At the DFT-r2SCAN level, Pb2(CN2)Cl2 (C2/m) shows an electron effective mass of 0.68 mₑ.
At the r2SCAN+rVV10 level, BaAgP (#198) shows an electron effective mass of 0.61 mₑ.
According to r2SCAN+rVV10, K<sub>2</sub>SeS<sub>2</sub> (#36) has an electron effective mass of 0.58 mₑ.
According to DFT-r2SCAN, Na<sub>3</sub>AsS<sub>4</sub> (#114) has an electron effective mass of 0.66 mₑ.
According to r2SCAN+rVV10, C<sub>4</sub>H<sub>8</sub>AgBF<sub>4</sub>S<sub>2</sub> (#2) has an electron effective mass of 3.20 mₑ.
According to DFT-r2SCAN, Na<sub>2</sub>VPN<sub>4</sub> (#82) has an electron effective mass of 2.70 mₑ.
At the DFT-r2SCAN level, Fr(NH<sub>3</sub>)NH<sub>2</sub> (#62) shows an electron effective mass of 0.37 mₑ.
At the r2SCAN+rVV10 level, BaLaMnTe<sub>4</sub> (#11) shows an electron effective mass of 0.16 mₑ.
According to DFT-r2SCAN, SmDyEr<sub>2</sub>N<sub>4</sub> (#10) has an electron effective mass of 0.19 mₑ.
According to DFT-r2SCAN, Gd<sub>4</sub>GeO<sub>8</sub> (#62) has an electron effective mass of 0.59 mₑ.
At the r2SCAN+rVV10 level, K<sub>2</sub>YbMgP<sub>2</sub> (#115) shows an electron effective mass of 0.49 mₑ.
According to DFT-r2SCAN, NaLi<sub>2</sub>TiF<sub>8</sub> (#10) has an electron effective mass of 12.00 mₑ.
At the r2SCAN+U level, RbCeMnO<sub>4</sub> (#74) shows an electron effective mass of 7.20 mₑ.
At the DFT-r2SCAN level, ZnHfN<sub>2</sub> (#156) shows an electron effective mass of 1.00 mₑ.
At the DFT-r2SCAN level, Sr<sub>2</sub>CaTi<sub>3</sub>O<sub>9</sub> (#123) shows an electron effective mass of 0.69 mₑ.
At the DFT-r2SCAN level, PaNpO<sub>4</sub> (#166) shows an electron effective mass of 3.30 mₑ.
According to r2SCAN+rVV10, Ca2PbSe3 (Immm) has an electron effective mass of 0.22 mₑ.
At the DFT-r2SCAN level, Na<sub>2</sub>ErSbS<sub>4</sub> (#10) shows an electron effective mass of 0.42 mₑ.
At the r2SCAN+rVV10 level, HgInSI (#156) shows an electron effective mass of 0.17 mₑ.
According to r2SCAN+rVV10, MgSeO<sub>3</sub>·6H<sub>2</sub>O (#146) has an electron effective mass of 2.80 mₑ.
According to DFT-r2SCAN, Ra2PtPuO6 (Fm-3m) has an electron effective mass of 14.00 mₑ.
According to r2SCAN+rVV10, KSiSe<sub>3</sub> (#2) has an electron effective mass of 0.86 mₑ.
At the DFT-r2SCAN level, CsMoSbO6 (Ima2) shows an electron effective mass of 4.90 mₑ.
According to r2SCAN+U, NaCr<sub>2</sub>MoF<sub>8</sub> (#12) has an electron effective mass of 2.90 mₑ.